DFT results

Q: What does GGA-PBEsol give for a two-dimensional (2D) nanosheet of ordered Ge$_{0.5}$Sn$_{0.5}$Se$_2$?
A: The mean NN distance is 2.593 Å, the geometric thickness (center to center of the outermost atoms) is 3.126 Å, the unit cell dimension a is 3.691 Å, the cell length b is 6.402 Å and the average nearest-neighbor distance at the 6-coordinate Ge site is 2.581 Å.